nickel monoaluminide (NiAl) (Pm-3m, #221), vacancy-mediated Ir diffusion, Ni-site substitutional–vacancy pair, vacancy also on the Ni site by optB86b-vdW on r2SCAN geometries (remark: not checked against measurements; activation energies built on it missed their lab check) => migration barrier in all three dimensions 3.26 eV, highest transition-state energy among the impurity hops, referenced to the ground-state impurity–vacancy complex 3.26 eV
Ti2AlN (P63/mmc), Zn migration by the interstitial mechanism by RPBE on r2SCAN geometries (remark: not checked against measurements) => migration barrier within the (001) plane 0.30 eV, upper bound on the barrier to 3D long-range migration, Em 6.35 eV, formation energy of the highest transition state for Zn migration, referenced to bulk Zn 1.99 eV
Ni2Al3 (P-3m1, #164), vacancy-mediated Mg diffusion, Al-site substitutional–vacancy pair, vacancy also on the Al site by RPBE on r2SCAN geometries (remark: not checked against measurements; an upper bound; activation energies built on it missed their lab check) => migration barrier within the (001) plane 0.89 eV, upper bound on the barrier to 3D long-range migration, Em 1.19 eV, highest transition-state energy among the impurity hops, referenced to the ground-state impurity–vacancy complex 0.26 eV
ruthenium aluminide (RuAl) (Pm-3m, #221), vacancy-mediated La diffusion, starting from La_Ru + V_Ru, lowest-energy pair with La moved to the Al site by optB86b-vdW on r2SCAN geometries (remark: not checked against measurements; an upper bound; activation energies built on it missed their lab check) => migration barrier in all three dimensions 2.69 eV, highest transition-state energy among the impurity hops, referenced to the ground-state impurity–vacancy complex 1.64 eV
diffusion of the pair of substitutional Mo and a vacancy on Si sites along the Σ11 (113)[1-10] symmetric tilt grain boundary in fluorite NiSi2 by r2SCAN (remark: not checked against measurements) => migration activation energy Ea,m parallel to [1-10] 2.21 eV, migration activation energy Ea,m parallel to [33-2] 2.79 eV
HfSiO4 (I41/amd), Fe migration by the interstitial mechanism, path: the lowest for long-range travel along one line, charge +3 by r2SCAN (remark: not checked against measurements) => migration barrier 0.33 eV, activation volume for migration (positive when the barrier increases with pressure) 0.9 Å^3
ruthenium monosilicide (RuSi) (Pm-3m, #221), vacancy-mediated Be diffusion, Si-site substitutional–vacancy pair, vacancy also on the Si site by optB86b-vdW on r2SCAN geometries (remark: not checked against measurements; activation energies built on it missed their lab check) => migration barrier in all three dimensions 1.88 eV, highest transition-state energy among the impurity hops, referenced to the ground-state impurity–vacancy complex 1.25 eV
trimolybdenum silicide (Mo3Si) (Pm-3n, #223), diffusion of interstitial In by PBEsol on r2SCAN geometries (remark: not checked against measurements) => migration barrier in all three dimensions 2.79 eV, formation energy of the highest transition state for In migration, referenced to bulk In 10.64 eV
hafnium monocarbide (HfC) (Fm-3m, #225), vacancy-mediated Zr diffusion, Hf-site substitutional–vacancy pair, vacancy also on the Hf site by PBEsol on r2SCAN geometries (remark: not checked against measurements; a lower path may be missing; activation energies built on it missed their lab check) => migration barrier in all three dimensions 4.89 eV, highest transition-state energy among the impurity hops, referenced to the ground-state impurity–vacancy complex 4.47 eV
hafnium (Hf) (P63/mmc, #194), diffusion of interstitial Cr by PBEsol on r2SCAN geometries (remark: not checked against measurements; activation energies built on it missed their lab check) => energy barrier for migration parallel to [001] 0.15 eV, migration barrier in all three dimensions 0.44 eV
TiC (Fm-3m), Li migration by the vacancy mechanism, on Ti's site, paired with a vacancy of Ti by RPBE on r2SCAN geometries (remark: not checked against measurements; a lower path may be missing; activation energies built on it missed their lab check) => migration barrier in all three dimensions 4.79 eV, highest transition-state energy among the impurity hops, referenced to the ground-state impurity–vacancy complex 4.15 eV
divanadium nitride (V2N) (P-31m, #162), vacancy-mediated K diffusion, replacing vanadium, with a vanadium-site vacancy as its partner by optB86b-vdW on r2SCAN geometries (remark: not checked against measurements; activation energies built on it missed their lab check) => migration barrier within the (001) plane 4.49 eV, upper bound on the barrier to 3D long-range migration, Em 4.59 eV, highest transition-state energy among the impurity hops, referenced to the ground-state impurity–vacancy complex 4.45 eV
diffusion of the pair of substitutional Mn and a vacancy on Al sites along the Σ3 (112)[1-10] symmetric tilt grain boundary in CsCl-type IrAl by RPBE (remark: not checked against measurements) => migration activation energy Ea,m parallel to [1-10] 2.17 eV, migration activation energy Ea,m parallel to [11-1] 3.08 eV, lowest activation energy for migration along the boundary minus that in the bulk -0.61 eV, migration barrier in the easiest direction minus the bulk's, plus the segregation energy -0.17 eV
titanium diboride (TiB2) (P6/mmm, #191), vacancy-mediated Os diffusion, Ti-site substitutional–vacancy pair, vacancy also on the Ti site by optB86b-vdW on r2SCAN geometries (remark: not checked against measurements; activation energies built on it missed their lab check) => migration barrier within the (001) plane 5.83 eV, upper bound on the barrier to 3D long-range migration, Em 8.95 eV, highest transition-state energy among the impurity hops, referenced to the ground-state impurity–vacancy complex 5.83 eV
V2AlC (P63/mmc), Bi migration by the vacancy mechanism, on Al's site, paired with a vacancy of Al by RPBE on r2SCAN geometries (remark: not checked against measurements; activation energies built on it missed their lab check) => migration barrier within the (001) plane 0.84 eV, highest transition-state energy among the impurity hops, referenced to the ground-state impurity–vacancy complex 0.44 eV
diffusion of the interstitial C in bulk MnP-type NiSi by PBEsol (remark: not checked against measurements) => migration energy 0.94 eV
titanium disilicide (TiSi2) (Fddd, #70), vacancy-mediated Y diffusion, replacing titanium, with a titanium-site vacancy as its partner, axes labelled in order of increasing length a, b, c by r2SCAN (remark: not checked against measurements; an upper bound; activation energies built on it missed their lab check) => energy barrier for migration parallel to [10-1] 3.58 eV, upper bound on the barrier to 3D long-range migration, Em 3.78 eV, highest transition-state energy among the impurity hops, referenced to the ground-state impurity–vacancy complex 3.19 eV
diffusion of the pair of substitutional Cu and a vacancy on Si sites in bulk C11b WSi2 by r2SCAN (remark: not checked against measurements) => migration energy 0.57 eV
diffusion of the pair of substitutional Sb and a vacancy on Si sites in bulk C11b MoSi2 by PBEsol (remark: not checked against measurements) => migration energy 0.97 eV
tungsten (W) (Pm-3n, #223), vacancy-mediated Hf diffusion, W-site substitutional–vacancy pair, vacancy also on the W site by optB86b-vdW on r2SCAN geometries (remark: not checked against measurements) => energy barrier for migration parallel to [100] 3.45 eV, upper bound on the barrier to 3D long-range migration, Em 3.69 eV, highest transition-state energy among the impurity hops, referenced to the ground-state impurity–vacancy complex 0.34 eV, Eb(solute–vacancy), with Eb > 0 for attraction 0.54 eV
Ta2C (P-3m1), V migration by the interstitial mechanism by PBEsol on r2SCAN geometries (remark: not checked against measurements) => migration barrier within the (001) plane 2.86 eV, upper bound on the barrier to 3D long-range migration, Em 4.21 eV, formation energy of the highest transition state for V migration, referenced to bulk V 8.28 eV
Ti2AlC (P63/mmc), Ge migration by the vacancy mechanism, on Al's site, paired with a vacancy of Al by PBEsol on r2SCAN geometries (remark: not checked against measurements; activation energies built on it missed their lab check) => migration barrier within the (001) plane 0.91 eV, highest transition-state energy among the impurity hops, referenced to the ground-state impurity–vacancy complex 0.72 eV
zirconium disilicide (ZrSi2) (Cmcm, #63), diffusion of interstitial Ir, axis convention c < a < b by RPBE on r2SCAN geometries (remark: not checked against measurements) => energy barrier for migration parallel to [100] 3.10 eV, in-plane (010) migration barrier, upper bound 3.14 eV, upper bound on the barrier to 3D long-range migration, Em 5.63 eV, formation energy of the highest transition state for Ir migration, referenced to bulk Ir 2.12 eV
iridium dioxide (IrO2) (P42/mnm, #136), vacancy-mediated Ge diffusion, Ir-site substitutional–vacancy pair, vacancy also on the Ir site by PBEsol on r2SCAN geometries (remark: not checked against measurements; activation energies built on it missed their lab check) => energy barrier for migration parallel to [1-10] 4.70 eV, upper bound on the barrier to 3D long-range migration, Em 4.70 eV, highest transition-state energy among the impurity hops, referenced to the ground-state impurity–vacancy complex 3.26 eV